Calculated properties

DFT-PBEsol run on UNi4Al (F-43m) finished: ΔEf = -0.3 eV per atom
GW (G₀W₀@r2SCAN) run on InGa4PAs4 (R3m, rhombohedral), at 4 GPa finished: calculated smallest valence-to-conduction band gap at the same k-point = 1.312 eV